DFT-PBEsol gives a sheet of Bi5SbTe3Se6 a ΔE$_{mix}$ vs. isostructural 2D Bi$_{5}$SbTe$_{9}$ and 2D Bi$_{5}$SbSe$_{9}$ of 19.30 meV per atom.
DFT-PBEsol gives a sheet of Bi5SbTe8Se a ΔE$_{mix}$ vs. isostructural 2D Bi$_{5}$SbTe$_{9}$ and 2D Bi$_{5}$SbSe$_{9}$ of 5.295 meV per atom.